Calculated properties

rev-vdW-DF2 run on CH3CH2OH* → CH3CH2O* + H* on Ru(0001) with 1.9 chd per nm², 1.59 nm² cell, chd: 1,3-cyclohexadiene finished: O-H distance in the transition state (breaking bond) = 1.40 Å, magnitude of the transition state's imaginary frequency (rigid slab) = 1193 cm-1, net Bader charge on the adsorbate in the transition state = -0.39 e, zero-point correction to the forward barrier = -0.22 eV
LAK on r²SCAN geometries run on a-GaZnO (Ga:Zn = 1:1), Ga atom (bonded to 4 O; 3.80 Å from the defect) at interstitial H (charge -1; as H on metal; nearest metals Zn at 1.6 Å, Zn at 2.0 Å, Zn at 3.2 Å, Ga at 3.2 Å and Zn at 3.5 Å) (remark: such values missed their lab check; a learned potential made the glass; usually not the lowest form at this charge) finished: quadrupole coupling C_Q of ⁷¹Ga = -11.3 MHz
G0W0@ωB97X-D3(BJ)//ωB97X-D3(BJ) run on gaseous RuCpEt(CO), name: carbonyl(cyclopentadienyl)(ethyl)ruthenium (remark: not checked against measurements) finished: binding energy of occupied level 13 (counted from the highest, with levels of like energy grouped) = 14.8 eV, binding energy of occupied level 14 (counted from the highest, with levels of like energy grouped) = 14.9 eV, binding energy of occupied level 15 (counted from the highest, with levels of like energy grouped) = 15.8 eV, binding energy of occupied level 16 (counted from the highest, with levels of like energy grouped) = 17.8 eV, binding energy of occupied level 17 (counted from the highest, with levels of like energy grouped) = 17.9 eV, binding energy of occupied level 18 (counted from the highest, with levels of like energy grouped) = 18.2 eV
rev-vdW-DF2//r²SCAN+rVV10 run on β-Si3N4(0001) surface with 6.0 NH2/nm² and 6.0 NH/nm², reaction N-H* + RuCp2 → N-Ru(C5H5)* + CpH (first ligand exchange), 1.50 nm² supercell (remark: r2SCAN+rVV10 missed its lab check on barriers; the path ends above the lowest product, and the step's own rise may be far lower) finished: overall barrier (largest rise from any state to a later one, desorption included) = 3.07 eV
r²SCAN+rVV10 run on short-circuited ZrN(111)/wz-Ga0.67Sc0.33N(0001)/ZrN(111) heterostructure with each electrode terminated by its N plane, film thickness 8 cation planes, less abundant cation ordered in zigzag chains, rock-salt-structured ZrN strained in-plane to match the film, atomically sharp interfaces, single-domain state (remark: not checked against measurements; an electrode reconstructed) finished: out-of-plane zero-field polarization of the structure in the film's middle (counted from the layered hexagonal structure) = 108.7 μC/cm², electric displacement field in the film's middle = 103.9 μC/cm², out-of-plane strain in the film's middle (relative to the bulk at the same in-plane lattice) = -0.3 %
DFT-r2SCAN run on diamond cubic Si (Fd-3m), Pt on Si's site next to Sn on Si's site, in its lowest form at each charge (remark: the spin is unsure; one charge would lose its carrier to a band) finished: transition level above valence band (0/-1) = 0.78 eV, pressure coefficient of the transition level's height above the valence band (0/-1) = 3 meV/GPa, pressure coefficient of the transition level's depth below the conduction band (0/-1) = -21 meV/GPa
rev-vdW-DF2 run on reaction Mo((CH3)3CN)2(N(CH3)2)2* + O* → Mo((CH3)3CN)2(CH3NCH2)(N(CH3)2)* + OH* on Mo(321) precovered with 7.8 O per nm², supercell area of 1.67 nm² (remark: this method missed its lab check on clean surfaces' barriers; the layer rearranges into a higher form than its reference, and a lower one may exist; the clean surface's cell may differ in width; the clean surface's value is doubtful) finished: energy of the transition state less that on the clean surface, both relative to the gas = 3.18 eV
harmonic transition-state theory on optB88-vdW//rev-vdW-DF2 run on the reaction Sc(cyclo[CCHCHCHCH])(Me-amd)(Cp)* → Sc(Me-amd)(Cp)* + cyclo[CCHCHCHCH]* on Al/Sc-terminated Al3Sc(111), Me-amd: N,N'-dimethylacetamidinate (remark: the same calculation in rev-vdW-DF2 missed its lab check on barriers; an adsorbate's ring lies on the surface, and has nearly left its metal) finished: log10 of the forward rate constant in s⁻¹ (200 °C) = 6.7, log10 of the forward rate constant in s⁻¹ (300 °C) = 7.6, log10 of the forward rate constant in s⁻¹ (400 °C) = 8.3
DD-r²SCAN run on monoclinic hafnium dioxide (P21/c, no. 14), (In_Hf + Cu_i) complex, ground-state configuration in each charge state (remark: not checked against measurements) finished: transition level above valence band (+2/+1) = 1.16 eV, pressure coefficient of the transition level's height above the valence band (+2/+1) = 1 meV/GPa, pressure coefficient of the transition level's depth below the conduction band (+2/+1) = 7 meV/GPa
r²SCAN+rVV10 run on a-SiO2 terminated by OH at an areal density of 4.1 nm⁻², band of the Si-O stretch of O bonded to Hf and Si (mixed with the Hf-O stretch of O bonded to Hf and Si; motion of the slab's own bonds; one mode per cell) at the reacting site before the step O-H* + O-HfBr3* → (O)2HfBr2* + HBr (earlier: HfBr4 binds at O-H and loses Br as HBr), 1.5 nm² surface cell (remark: such values missed their lab check in r2SCAN+rVV10; one small patch, and a learned potential made the glass) finished: harmonic wavenumber = 1076 cm-1, harmonic wavenumber with D in place of H = 1077 cm-1
r²SCAN-D4/SMD//B3LYP-D4 run on aqueous-phase hydrolysis of the Si-O linkage by H3O⁺ in the Si(OSiH3)(OH)2-OSiH3 cluster representing SiO2, 1 extra explicit H2O, 1 M etchant, associative mechanism (remark: this method missed its lab check; with so few waters the separated reactants lie too high, so the etchant seems too reactive) finished: Gibbs energy of the reactant complex relative to the separated reactants (25 °C) = 23.8 kJ/mol, Gibbs energy of the intermediate relative to the separated reactants (adduct, 25 °C) = 81.1 kJ/mol, Gibbs energy of the second transition state relative to the separated reactants (Si-O breaks and H transfer, 25 °C) = 83.3 kJ/mol, Gibbs energy of the product complex relative to the separated reactants (25 °C) = 50.7 kJ/mol
DFT-r2SCAN run on SiC (F-43m), in compression along [110], other stresses relaxed (remark: past the first instability in r2SCAN) finished: strain energy (at 14% compressive strain) = 411.9 meV/atom, strain energy (at 16% compressive strain) = 557.9 meV/atom, strain energy (at 18% compressive strain) = 727.9 meV/atom, strain energy (at 20% compressive strain) = 916.8 meV/atom, strain energy (at 20.8% compressive strain) = 998.9 meV/atom, strain energy (at 22% compressive strain) = 1112.6 meV/atom
r²SCAN+rVV10 run on one Zr atom on a free-standing pristine PtS2 monolayer with the octahedral 1T structure (remark: this method missed its lab check; may not be converged) finished: energy relative to the free atom (at the transition state for passing through) = -5.02 eV, energy relative to bulk Zr (at the transition state for passing through) = 0.93 eV
LC-ωPBE-D3(BJ)/SMD//B3LYP-D4 run on the aqueous cleavage of the Si-N bond of SiF3-NHSiH3 (a cluster model of silicon nitride) by H3PO4, 1 further explicit water, etchant at 1 mol/L, an alternative to the lowest path found, associative path (remark: this method missed its lab check; ωB97M-V's Si-N barriers are far below those from measured etch rates) finished: Gibbs energy barrier at 25 °C (largest rise from the reactants or any minimum reached first) = 57.1 kJ/mol
ωB97M-V/C-PCM//B3LYP-D4 run on F⁻-mediated splitting of SiF3-N(CH3)SiH3 (SiCN model cluster) at its Si–N bond under aqueous conditions, extra explicit waters: 3, etchant: 1 M, mechanism: associative (remark: this method missed its lab check) finished: Gibbs energy of the reactant complex relative to the separated reactants (25 °C) = 39.2 kJ/mol, Gibbs energy of the first intermediate relative to the separated reactants (adduct, 25 °C) = -25.1 kJ/mol, Gibbs energy of the second transition state relative to the separated reactants (Si-O forms, 25 °C) = 2.9 kJ/mol, Gibbs energy of the second intermediate relative to the separated reactants (adduct, 25 °C) = -0.5 kJ/mol, Gibbs energy of the third transition state relative to the separated reactants (2 H transfers, 25 °C) = 11.0 kJ/mol, Gibbs energy of the third intermediate relative to the separated reactants (adduct, 25 °C) = -54.7 kJ/mol
DD-RSH-CAM run on orthorhombic antimony(III) selenide (Pnma, no. 62), N_i defect finished: distance from the N atom to its nearest neighbour, Se (charge +3) = 1.85 Å, distance from the N atom to its nearest neighbour, Se (charge +1) = 1.83 Å, distance from the N atom to its nearest neighbour, Se (charge -1) = 1.86 Å, distance from the N atom to its nearest neighbour, Sb (charge -3) = 2.03 Å
HSE06 on r²SCAN+rVV10 geometries run on layered hexagonal (held flat) AlN with Mg on 12.5% of the cation sites and Hf on 12.5% of the cation sites, with the dopants confined to every second basal plane, variable-cell relaxation to zero stress, Al36Mg6Hf6N48 supercell (remark: this method missed its lab check) finished: theoretical band gap (counting any defect levels) = 2.70 eV
HSE06 on r²SCAN geometries run on a-InZnO (In:Zn = 5:1), O atom (bonded to 3 In and 1 Zn; 3.85 Å from the defect) at interstitial H (charge -1; as a hydroxyl; nearest metals In at 2.6 Å, In at 2.7 Å, In at 2.7 Å, In at 3.0 Å and In at 3.1 Å) (remark: such values missed their lab check; a learned potential made the glass; it may ionize in a larger cell; metals trap two of the electrons, and in HSE06 such forms are almost never as stable as charge +1; includes a lasting rearrangement of the glass) finished: quadrupole coupling C_Q of ¹⁷O = -3.32 MHz
B3LYP-D4/C-PCM run on Si(OH)F2-OSiH3 cluster (model for SiO2) at the second transition state of aqueous Si-O bond cleavage by acid hydrolysis with H3O⁺, no further explicit waters, etchant at 1 mol/L, associative path; at this point: Si-O breaks and H transfer finished: Si-O distance (bond to the leaving group) = 2.588 Å, magnitude of the imaginary frequency = 125 cm-1
DFT-r2SCAN run on diffusion of the pair of substitutional P and a vacancy on Ni sites along the (011) twin boundary in MnP-type NiSi (remark: not checked against measurements; the defect's lowest form includes an antisite, and might come apart) finished: segregation energy from the same defect in bulk NiSi (negative if bound) = -0.61 eV
RPBE//rev-vdW-DF2 run on the reaction Ir(acac)3* → Ir(acac)2* + acac* on Ir(111) precovered with 3.1 C2H5 per nm², 1.61 nm² cell, acac: acetylacetonate (remark: DFT didn't follow the whole path; the reactant is unbound in this method, so this means little) finished: activation barrier from the adsorbed reactant = 2.07 eV
DFT-PBEsol run on Fe (iron) (Im-3m, no. 229), (123)[-1-11] shear loading, all other σij = 0 finished: lowest phonon frequency (over a small supercell's wavevectors without the translations, negative if imaginary, at 17.5% shear strain) = 4.04 THz
LAK on r²SCAN geometries run on crystalline Si3Ge (P-4m2) with 7.5×10²⁰ cm⁻³ of V impurities at 6.25% Ge-site occupancy, ordered alloy, neutral dopants in a periodic supercell, undoped r2SCAN lattice parameters, without SOC (remark: not checked against measurements) finished: energy of the conduction valley at 0.33 of the way from Γ to Z relative to the band edge (undoped host) = 0.156 eV
DD-r²SCAN run on MgO (magnesia), (Li_Mg + Li_Mg) complex, ground-state configuration in each charge state (remark: not checked against measurements) finished: transition level above valence band (0/-1) = 1.67 eV, pressure coefficient of the transition level's height above the valence band (0/-1) = -3 meV/GPa, pressure coefficient of the transition level's depth below the conduction band (0/-1) = 68 meV/GPa